(10-11)-oriented, silicon-terminated hexagonal MoSi2 with an atomic chlorine overlayer, surface cell area 1.07 nm² | optB88-vdW//rev-vdW-DF2 (remark: not checked against measurements; the surface itself rearranges) | average formation energy per adsorbate at a coverage of 5.6 nm⁻², relative to gas-phase Cl2: -2.01 eV | average formation energy per adsorbate at a coverage of 7.5 nm⁻², relative to gas-phase Cl2: -1.94 eV | average formation energy per adsorbate at a coverage of 9.4 nm⁻², relative to gas-phase Cl2: -1.80 eV
SiF(ads) on Mo(110), surface cell area 1.12 nm² | optB88-vdW//rev-vdW-DF2 (remark: at best metastable in rev-vdW-DF2) | Ē_f per adsorbate (θ = 14.3 nm⁻², zero of energy: HF(g), SiH4(g), H2(g)): -1.84 eV